Simulation summary

DFT (PBEsol) predicts that cubic N2H8AtCl (F-43m) has an atomic volume of 11.7 Å³ per atom.